First-principles data

## m-hafnia, La–Zr defect pair (La_Hf–Zr_Hf), μ_tot(q = 0) = 1 μB, μ_tot(q = -1) = 0 μB
DD-r²SCAN + one-dimensional multiphonon theory with HSE06 coupling results
remark: the host also self-traps holes; from an extrapolated curve; near or past the s-wave limit, so it only shows fast capture; such values missed their lab check badly, and real capture can be far faster
direct MPE hole capture cross section at 300 K (initial charge -1): 1.5e-13 cm²